With r2SCAN+D3(BJ), we obtain for the neutral O self-interstitial in ZrLaNO2 (space group Pnma, no. 62) (40-atom supercell, elemental reference states) an E_form of -1.19 eV. Calculations on neutral O in an interstitial position in Ga5RuSc (space group P4/mmm, no. 123) (28-atom supercell, elemental reference states) with PBEsol yield an E_form of -2.27 eV.